When the yttrium silver gold telluride Y3Ag2AuTe6 in P31m, No. 157 (temperature: 900, bands: hse06, carriers: holes, doping: 19) is calculated with AMSET without the carriers' screening of phonons (r2SCAN's bands fitted to HSE06's, with spin-orbit coupling), the Seebeck coefficient calculated with AMSET at 900 K and a hole concentration of 10¹⁹ cm⁻³ is 415 μV/K, the maximum p-type power factor at 900 K from AMSET is 14.2 μW/(cm K²), the AMSET best-axis power factor S²σ at optimal hole doping at 900 K is 14.8 μW/(cm K²), the ratio of the maximum p-type power factor along the best axis to the worst-axis power factor at the same carrier concentration (AMSET, 900 K) is 1.1 and the dimensionless figure of merit at 900 K, optimized over hole concentration, for an assumed phonon thermal conductivity is 0.74.

We ran r2SCAN on the calcium yttrium oxide Ca3YO4 in R-3m, No. 166 and found that its E_form is -3.16 eV atom⁻¹.

When KAg3Sn4Ge3Si3As12 in R3 (temperature: 300) is calculated with Boltzmann equation in r2SCAN+rVV10, the average relative linewidth ⟨Γ/ω⟩ at 300 K from the r2SCAN phonon Boltzmann equation is 1.78 % and the fractional contribution of intermode tunnelling to κ_ph at T = 300 K from the phonon Boltzmann equation in r2SCAN is 21.69 %.

We ran r2SCAN+U on the radium copper oxide RaCu2O4 in P4/mnc, No. 128 and found that its shear modulus is 24 GPa and its modulus of elasticity is 62 GPa.

We ran r2SCAN+rVV10 on the (10-1) HgCuK2SiAs3 surface in Pm, No. 6 (remark: may be polar) and found that its surface formation energy is 0.42 J m-2.

When CsNaCaI3Br in Cmc21 is calculated with r2SCAN, the E_form is -1.79 eV atom⁻¹.

When HfB2O5 in P4/nbm, No. 125 is calculated with r2SCAN, the E_form is -3.03 eV atom⁻¹.

We ran derived from Berry phases for the Born charges (r2SCAN) on the barium scandium iridium oxide Ba3Sc2IrO9 in Immm, No. 71 and found that its maximum principal-axis Born charge Z* for Sc is 5.91 e.

In the lab, As2S3 (amorphous) shows a static permittivity of 8.1 (10^3 to 10^6 Hz). When anorpiment (arsenic trisulfide) is calculated with r2SCAN+D4, the low-frequency dielectric constant is 7.9.

When YAgSe2 in P3m1 is calculated with r2SCAN, the incompressibility is 57 GPa.

We ran AMSET without the carriers' screening of phonons (r2SCAN's bands fitted to HSE06's, with spin-orbit coupling) on the rubidium tin antimonide RbSnSb in P63mc, No. 186 (temperature: 600, bands: hse06, carriers: electrons, doping: 19) and found that its Seebeck coefficient calculated with AMSET at 600 K and an electron concentration of 10¹⁹ cm⁻³ is -191 μV/K.

When the (110) ScSbTe surface in P4/nmm, No. 129 is calculated with r2SCAN, the work function Φ is 4.50 eV.